Simulation summary

bare rutile SnO2(110), ordered monolayer of the thiol C7H8S (R-SH → RS* + H*, R = benzyl, H* on a surface anion), 2.33 molecules per nm², 1 per cell; BEEF-vdW on rev-vdW-DF2 geometries (remark: not checked against measurements; sensitive to the slab's thickness); reaction energy per molecule relative to the uncoated surface and gas-phase molecules (negative = favorable): -1.78 eV